[r2SCAN on HSE06 geometries] α-Al2O3, arsenic substitutional on aluminum, charge -1, spin 1/2, about C3 symmetry, nucleus: Al with 6 O at 1.79 to 1.99 Å, 3.94 Å from the atom with the most spin, mean of 3 alike: ²⁷Al CQ = -5.34 MHz, N↑ − N↓ in the atom's Voronoi cell = 0.001 electrons